Compound, Space group, System, Theory, Result
CsK2ScP2O8, P-3m1, +1.2% uniaxial deformation along [11-20], DFT-LDA, calculated band gap 3.9 eV
Lu2ScZrP4, P2/m, -, GGA-PBEsol, bulk modulus 111 GPa